Computed values

bilayer of GaSe-type GaInSe2 (Se-Ga-In-Se from the bottom) sliding from AbbA BaaB to AbbA CbbC stacking, stacking listed bottom to top, anions in uppercase / r2SCAN+rVV10 / lattice constant (fixed at the lone layer's) 3.873 Å
HfSSe/HfSe2 heterobilayer (HfSSe on top, ordered S-Hf-Se from the bottom) under interlayer sliding from AbC AcB to AbC BaC stacking, bottom-up stacking notation, uppercase anions, strained into a commensurate 1×1 cell / LDA (remark: not checked against measurements) / lattice constant 3.645 Å
a parallel bilayer of MoSi2N4 sliding from AbBcBbA BcCaCcB to AbBcBbA CaAbAaC stacking, at -4% biaxial strain, sites lettered from the bottom, anions in capitals / optB86b-vdW (remark: not checked against measurements) / lattice constant (fixed at the lone layer's with this strain) 2.787 Å / change in the electrostatic potential step (vacuum above minus below) -170.2 mV / switchable 2D polarization (half the magnitude of the change in the vertical dipole per area) 0.753 pC/m / peak interlayer shear stress 386 MPa / 2D elastic constant C11 of one layer 674.5 N/m / 2D elastic constant C12 of one layer 230.6 N/m
antiparallel bilayer of WGe2N4 sliding from AbBcBbA BaAcAaB to AbBcBbA CbBaBbC stacking, stacking listed bottom to top, anions in uppercase / optB86b-vdW (remark: not checked against measurements) / lattice constant (fixed at the lone layer's) 3.009 Å / peak interlayer shear stress (out of AbBcBbA BaAcAaB stacking) 1130 MPa